Computed values

According to rMS-RPBEl, neutral He in an interstitial position (He_i) in rhombohedral IrPt3Sb8 (iridium platinum antimonide) [R-3] (24-atom supercell, referenced to the pure elements) (remark: doubtful: it includes the strain energy of another functional's geometry) has a defect formation energy of 2.3 eV. At the PET-MAD-S 1.6 (machine-learned potential) level, a neutral Te-on-Si antisite (site 1 of 2) in La5Si2Te [Fmmm] (32-atom cell, from the pure elements) (remark: doubtful: this method may have relaxed the cell to another structure than the given one) shows a defect formation energy of -1.4 eV.